Calculations on the reaction of the SiO2 model cluster Si(OSiH3)2(OH)-OH with two molecules of HF in water that breaks the Si–O bond (reactants plus 3 explicit H2O, preformed etchant complex conc. 1 M, associative mechanism) with ωB97M-V/SMD//B3LYP-D4 (remark: this method missed its lab check) yield a Gibbs free energy of the reactant complex relative to the separated reactants at 25 °C of 30.2 kJ/mol, an activation free energy ΔG‡ from the isolated reactants to TS1 at 25 °C (H transfer with formation of the Si-F bond) of 60.4 kJ/mol, a Gibbs energy change from the separated reactants to the first intermediate (adduct) at 25 °C of 47.0 kJ/mol, a ΔG of the second intermediate vs. separated reactants (adduct, 25 °C) of 26.9 kJ/mol, a Gibbs free energy of TS3 (Si-O bond cleavage) relative to the separated reactants at 25 °C of 33.6 kJ/mol and a relative free energy of the product complex (PC) at 25 °C, with the sum of the isolated reactants set to zero of 6.8 kJ/mol.

With LC-ωPBE-D3(BJ)/SMD//B3LYP-D4, we obtain for Si–O bond cleavage in Si(OH)3-OSi(OSiH3)3 (a cluster model of SiO2) by HF together with H3O⁺ in aqueous solution (reactants plus 3 explicit H2O, preformed etchant complex conc. 1 M, associative mechanism) (remark: this method missed its lab check) a Gibbs free energy of the reactant complex relative to the separated reactants at 25 °C of 30.0 kJ/mol, an activation free energy ΔG‡ from the isolated reactants to TS1 at 25 °C (H transfer with formation of the Si-F bond) of 65.2 kJ/mol, a Gibbs energy change from the separated reactants to the first intermediate (adduct) at 25 °C of 37.7 kJ/mol, a ΔG of the second intermediate vs. separated reactants (adduct, 25 °C) of 36.8 kJ/mol, a Gibbs free energy of TS3 (Si-O bond cleavage) relative to the separated reactants at 25 °C of 43.2 kJ/mol and a relative free energy of the product complex (PC) at 25 °C, with the sum of the isolated reactants set to zero of 36.0 kJ/mol.

With ωB97M-V/SMD//B3LYP-D4, we obtain for the acetic acid-assisted hydrolysis of the Si-N bond of Si(NHSiH3)2(OH)-NHSiH3 (a cluster model of silicon nitride) in aqueous solution (associative pathway, 3 additional explicit waters, etchant concentration 1 mol/L) (remark: this method missed its lab check) a Gibbs free energy of the reactant complex relative to the separated reactants at 25 °C of 18.0 kJ/mol, an activation free energy ΔG‡ from the isolated reactants to TS1 at 25 °C (H transfer with formation of the Si-O bond) of 60.0 kJ/mol, a free energy ΔG of the reaction intermediate referenced to infinitely separated reactants (adduct, 25 °C) of 26.3 kJ/mol and a relative free energy of the product complex (PC) at 25 °C, with the sum of the isolated reactants set to zero of -8.1 kJ/mol.

Calculations on the aqueous cleavage of the Si-O bond of Si(C(CH3)3)(OH)2-OSiH3 (a cluster model of a low-k film or a silane's monolayer) by acid hydrolysis with H3O⁺ (associative pathway, 3 additional explicit waters, etchant concentration 1 mol/L) with ωB97M-V/C-PCM//B3LYP-D4 (remark: this method missed its lab check; probably too high, as the hydronium must stay beside the bond) yield a Gibbs free energy of the reactant complex relative to the separated reactants at 25 °C of 31.3 kJ/mol, a relative Gibbs free energy of TS1 (Si-O bond forming and 2 H transfers, 25 °C, separated reactants set to zero) of 108.1 kJ/mol, a free energy ΔG of the reaction intermediate referenced to infinitely separated reactants (adduct, 25 °C) of 91.3 kJ/mol and a relative free energy of the product complex (PC) at 25 °C, with the sum of the isolated reactants set to zero of 54.3 kJ/mol.

Calculations on the aqueous oxidation of the Ge-Ge bond of Ge(GeH3)2(OH)-GeH3 (a cluster model of germanium) by ClO⁻ (3 further explicit waters, etchant at 1 mol/L, one-step oxidation) with LC-ωPBE-D3(BJ)/SMD//B3LYP-D4 (remark: this method missed its lab check) yield a Gibbs free energy of the reactant complex relative to the separated reactants at 25 °C of 23.9 kJ/mol, a Gibbs energy of the transition state relative to the separated reactants (2 Ge-O bonds form, Ge-Ge breaks and O-Cl breaks, 25 °C) of 113.3 kJ/mol and a relative free energy of the product complex (PC) at 25 °C, with the sum of the isolated reactants set to zero of -325.7 kJ/mol.

With ωB97M-V/SMD//B3LYP-D4, we obtain for the aqueous cleavage of the Ge-O bond of Ge(GeH3)(OH)2-OGeH3 (a cluster model of germanium's native oxide) by HF (3 further explicit waters, etchant at 1 mol/L, associative path) (remark: this method missed its lab check) a Gibbs free energy of the reactant complex relative to the separated reactants at 25 °C of 19.5 kJ/mol, a Gibbs free energy of the first transition state (Ge-F bond formation) relative to the separated reactants at 25 °C of 54.6 kJ/mol, a Gibbs energy change from the separated reactants to the first intermediate (adduct) at 25 °C of 15.8 kJ/mol, a ΔG of the second intermediate vs. separated reactants (adduct, 25 °C) of 51.1 kJ/mol, a Gibbs free energy of the third intermediate (adduct) relative to the separated reactants at 25 °C of 17.3 kJ/mol and a Gibbs free energy of the fourth transition state (Ge-O bond cleavage) relative to the separated reactants at 25 °C of 19.5 kJ/mol.

With DLPNO-CCSD(T)/CBS//B3LYP-D4 plus ωB97M-V/SMD solvation, we obtain for Si–N bond cleavage in Si(NH2)2(OH)-NHSiH3 (silicon nitride cluster model) via acid hydrolysis with aqueous H3O⁺ (associative pathway, 2 additional explicit waters, etchant concentration 1 mol/L) (remark: this method missed its lab check) a Gibbs free energy of the reactant complex relative to the separated reactants at 25 °C of -29.9 kJ/mol, a Gibbs free energy of the first transition state (Si-O bond formation) relative to the separated reactants at 25 °C of -10.1 kJ/mol, a Gibbs energy change from the separated reactants to the first intermediate (adduct) at 25 °C of -20.2 kJ/mol, a Gibbs energy ΔG at 25 °C of transition state 2 (3 hydrogen transfers) referenced to infinitely separated reactants of -5.7 kJ/mol, a ΔG of the second intermediate vs. separated reactants (adduct, 25 °C) of -79.9 kJ/mol and a Gibbs free energy of the third intermediate (adduct) relative to the separated reactants at 25 °C of -40.1 kJ/mol.

With ωB97M-V/SMD//B3LYP-D4, we obtain for aqueous Si-O scission with OH⁻ as the etching species (SiF3-OSi(OH)3 cluster for SiO2) (associative pathway, 6 additional explicit waters, etchant concentration 1 mol/L) (remark: this method missed its lab check) a Gibbs free energy of the reactant complex relative to the separated reactants at 25 °C of -29.1 kJ/mol, a Gibbs free energy of the first transition state (Si-O bond formation) relative to the separated reactants at 25 °C of -28.1 kJ/mol, a Gibbs energy change from the separated reactants to the first intermediate (adduct) at 25 °C of -39.6 kJ/mol, a Gibbs energy ΔG at 25 °C of transition state 2 (2 hydrogen transfers) referenced to infinitely separated reactants of -35.0 kJ/mol, a ΔG of the second intermediate vs. separated reactants (adduct, 25 °C) of -91.9 kJ/mol and a free-energy change at 25 °C on going from the isolated reactants to the third transition state (formation of the Si-O bond) of -62.0 kJ/mol.

Calculations on the aqueous cleavage of the Si-O bond of Si(OH)3-OPO(OH)2 (a cluster model of phosphosilicate glass) by HF2⁻ with NH4⁺ (reactants plus 3 explicit H2O, preformed etchant complex conc. 1 M, associative mechanism) with ωB97M-V/SMD//B3LYP-D4 (remark: this method missed its lab check) yield a Gibbs free energy of the reactant complex relative to the separated reactants at 25 °C of -20.9 kJ/mol, a relative Gibbs free energy of TS1 (Si-F bond forming and 2 H transfers, 25 °C, separated reactants set to zero) of 12.5 kJ/mol, a free energy ΔG of the reaction intermediate referenced to infinitely separated reactants (adduct, 25 °C) of -26.8 kJ/mol, a free-energy change from the separated reactants to the second transition state (Si–O bond scission accompanied by hydrogen transfer) at 25 °C of -16.3 kJ/mol and a relative free energy of the product complex (PC) at 25 °C, with the sum of the isolated reactants set to zero of -35.2 kJ/mol.

Calculations on the cleavage of the Ge-H bond of GeH2(SiH3)-H (a cluster model of SiGe) by OH⁻ with N(CH3)4⁺ in aqueous solution (direct mechanism with no adduct intermediate, 3 additional explicit waters, preformed etchant complex at 1 mol/L) with ωB97M-V/C-PCM//B3LYP-D4 (remark: this method missed its lab check) yield a Gibbs free energy of the reactant complex relative to the separated reactants at 25 °C of 35.1 kJ/mol, a Gibbs free energy of the intermediate (bond cleaved, new group on the central atom) relative to the separated reactants at 25 °C of 99.6 kJ/mol and a relative free energy of the product complex (PC) at 25 °C, with the sum of the isolated reactants set to zero of 13.4 kJ/mol.

With LC-ωPBE-D3(BJ)/SMD//B3LYP-D4, we obtain for the water-only wet etch step on an oxidized Hf nitride surface (cluster Hf(OH)3-NH2, Hf-N bond hydrolyzed) (hydrolytic cleavage in neat water with 3 additional explicit waters) (remark: this method missed its lab check; includes the metal's uptake of water; the metal may hold too few waters) a Gibbs free energy of the reactant complex relative to the separated reactants at 25 °C of -122.8 kJ/mol, a ΔG_TS relative to the free reactants for Hf–N bond scission at 25 °C of -69.7 kJ/mol and a relative free energy of the product complex (PC) at 25 °C, with the sum of the isolated reactants set to zero of -108.2 kJ/mol.

Calculations on the silicon nitride wet-etch step in which aqueous F⁻ with NH4⁺ breaks the Si-N bond of the model cluster Si(NH2)(OH)2-NH2 (reactants plus 3 explicit H2O, preformed etchant complex conc. 1 M, associative mechanism) with DLPNO-CCSD(T)/CBS//B3LYP-D4 plus ωB97M-V/SMD solvation (remark: this method missed its lab check) yield a Gibbs free energy of the reactant complex relative to the separated reactants at 25 °C of 27.3 kJ/mol, a Gibbs free energy of the first transition state (Si-F bond formation) relative to the separated reactants at 25 °C of 46.1 kJ/mol, a Gibbs energy change from the separated reactants to the first intermediate (adduct) at 25 °C of 30.5 kJ/mol, a ΔG of the second intermediate vs. separated reactants (adduct, 25 °C) of -19.0 kJ/mol, a Gibbs free energy of TS3 (Si-N bond cleavage) relative to the separated reactants at 25 °C of 1.1 kJ/mol and a relative free energy of the product complex (PC) at 25 °C, with the sum of the isolated reactants set to zero of -56.5 kJ/mol.

With DLPNO-CCSD(T)/CBS//B3LYP-D4 plus ωB97M-V/SMD solvation, we obtain for the aqueous cleavage of the Si-P bond of SiH2(OH)-PH2 (a cluster model of phosphorus-doped silicon) by acid hydrolysis with H3O⁺ (adduct-free direct pathway, 1 M etchant, 3 added explicit waters) (remark: this method missed its lab check; probably too high, as the hydronium must stay beside the bond) a Gibbs free energy of the reactant complex relative to the separated reactants at 25 °C of 37.0 kJ/mol, a G_rel of the first TS (H transfer) at 25 °C, referenced to the free reactants of 79.4 kJ/mol, an intermediate Gibbs free energy w.r.t. reactants at infinite separation (unbroken bond, 25 °C) of 55.2 kJ/mol and a relative free energy of the product complex (PC) at 25 °C, with the sum of the isolated reactants set to zero of -33.2 kJ/mol.

Calculations on the oxidative attack of HO2⁻ on the Si–Si bond of the SiF3–SiH(SiH3)2 cluster model of Si in water (reactants plus 3 explicit H2O, etchant conc. 1 M, multistep oxidative route) with LC-ωPBE-D3(BJ)/SMD//B3LYP-D4 (remark: this method missed its lab check) yield a Gibbs free energy of the reactant complex relative to the separated reactants at 25 °C of 15.4 kJ/mol, a free energy ΔG of the reaction intermediate referenced to infinitely separated reactants (adduct, 25 °C) of -53.8 kJ/mol, a second transition-state free energy at 25 °C for silicon–oxygen bond formation with hydrogen transfer and cleavage of the Si–Si and O–O bonds, referenced to infinitely separated reactants of 9.8 kJ/mol and a relative free energy of the product complex (PC) at 25 °C, with the sum of the isolated reactants set to zero of -577.9 kJ/mol.

With PBE0-D3(BJ)/SMD//B3LYP-D4, we obtain for HBr attack on an Al(OH)2(H2O)-AsH2 cluster representing AlAs with Al–As bond rupture in aqueous medium (direct mechanism with no adduct intermediate, 3 additional explicit waters, preformed etchant complex at 1 mol/L) (remark: this method missed its lab check; includes the metal's uptake of water; the metal may hold too few waters) a Gibbs free energy of the reactant complex relative to the separated reactants at 25 °C of -22.8 kJ/mol, a G_rel of the first TS (H transfer) at 25 °C, referenced to the free reactants of 11.3 kJ/mol, a free energy of the intermediate with respect to the isolated reactants at 25 °C (bond unbroken, no new group on the metal center except water) of -61.5 kJ/mol, a Gibbs energy of TS II relative to the separated reactants, Al–Br bond formation and Al–As bond cleavage, 25 °C of -27.1 kJ/mol and a relative free energy of the product complex (PC) at 25 °C, with the sum of the isolated reactants set to zero of -76.9 kJ/mol.

With r2SCAN-D4/SMD//B3LYP-D4, we obtain for Si–O bond cleavage in SiF3-OSi(OH)3 (a cluster model of SiO2) by F⁻ in aqueous solution (no explicit water beyond the model, etchant concentration 1 mol·L⁻¹, associative mechanism) (remark: this method missed its lab check; with so few waters the separated reactants lie too high, so the etchant seems too reactive) a Gibbs free energy of the reactant complex relative to the separated reactants at 25 °C of -62.4 kJ/mol, a Gibbs free energy of the first transition state (Si-F bond formation) relative to the separated reactants at 25 °C of -58.3 kJ/mol, a free energy ΔG of the reaction intermediate referenced to infinitely separated reactants (adduct, 25 °C) of -119.5 kJ/mol and a relative free energy of the product complex (PC) at 25 °C, with the sum of the isolated reactants set to zero of 21.5 kJ/mol.